Simulation summary

Task: estimate the PBE result for N substituting for C (site 1 of 2) in HfC (space group P63mc) (25% N).
Answer: cell length a 3.661 Å, c-axis length 10.59 Å, average distance from the dopant site to its 4 nearest neighbors 2.151 Å and per-atom volume change ΔV/V$_0$ -2.261 %